{"compound": "WAlB MAB phase", "method": "r2SCAN", "remark": "not checked against measurements", "product of bulk resistivity and electron mean free path for current along a, with constant mean free path [×10⁻¹⁶ Ω m²]": 14.1, "ρλ along the b axis at constant λ [×10⁻¹⁶ Ω m²]": 53.1, "(ρ₀λ)_c, constant mean free path [×10⁻¹⁶ Ω m²]": 24.1, "direction-averaged ρ₀λ product (constant mean free path approximation) [×10⁻¹⁶ Ω m²]": 22.9}